Calculated properties

According to hybrid DFT (HSE06), RbVN$_2$ (rubidium vanadium nitride) in I$\bar{4}$2d has a calculated energy gap of 1.39 eV.
According to DFT (r2SCAN), LiZn$_4$N$_3$ (lithium zinc nitride) in Cm has a calculated energy gap of 0.00 eV.